{"compound": "V2MoSe2Te4", "space_group": "P3m1", "method": "rev-vdW-DF2", "volume per atom [Å³ per atom]": 24.2}
{"compound": "SbOCl3", "space_group": "C2/m", "method": "r²SCAN+D3(BJ)", "volume per atom [Å³ per atom]": 22.8}
{"compound": "Ti4InSnC2", "space_group": "P-6m2", "method": "r²SCAN", "volume per atom [Å³ per atom]": 14.9}
{"compound": "TiTa3Nb2Ru6", "space_group": "P4mm", "method": "HSE", "volume per atom [Å³ per atom]": 15.5}
{"compound": "Cs2KMoF6", "space_group": "Fm-3m", "method": "optPBE-vdW", "volume per atom [Å³ per atom]": 20.1}
{"compound": "Ru5Pt2Si2Ge2", "space_group": "P3m1", "system": "at a pressure of 15 GPa", "method": "r²SCAN", "volume per atom [Å³ per atom]": 14.0}
{"compound": "Hf2Ti2MoIr3", "space_group": "I-4m2", "system": "+0.5% biaxial strain in the (001) plane", "method": "PET-MAD-S 1.6 (machine-learned potential)", "volume per atom [Å³ per atom]": 16.4}
{"compound": "anti-B-sesquioxide-type Mg3N2", "space_group": "C2/m", "method": "SOGGA11", "volume per atom [Å³ per atom]": 11.7}